First-principles data

crystal  space group  functional  root-mean-square Fermi velocity [10⁵ m/s]  plasma frequency along a [eV]  plasma frequency along b [eV]  plasma frequency along c [eV]
LaNiAl6  P4/mmm  r2SCAN  7.85  4.50  4.50  3.55
ZrTe (zirconium monotelluride)  P-6m2  r2SCAN  2.81  0.95  0.95  1.19